First-principles data

hexagonal Zr<sub>7</sub>C<sub>2</sub> (P6<sub>3</sub>/mmc) by r²SCAN → enthalpy of formation -0.5 eV per atom
Zr6Nb3C2N7 (R-3m), (01-12) surface by r²SCAN → surface formation energy 2.1 J/m^2
tetragonal Cr<sub>6</sub>PdGa<sub>4</sub> (I4/mmm) by r²SCAN → magnetic moment per atom 0.0 μB/atom
orthorhombic Be<sub>3</sub>In<sub>2</sub>O<sub>4</sub> (Cmm2) by r²SCAN → V/N 11 Å^3/atom